Computed values

1. uncovered (110) face of tungsten, Cl atom (bonded to 3 W of the surface) of reacted ClF3 (split into Cl (on W) and 3 × F (on W)), coverage 0.88 × 10¹⁴ cm⁻²: r²SCAN+rVV10 (remark: other products may be lower) min. Cl-W bond length (to surface) 2.48 Å, largest Cl(adsorbate)–W(surface) bond distance 2.59 Å, height relative to the topmost heavy atom of the surface before adsorption 1.9 Å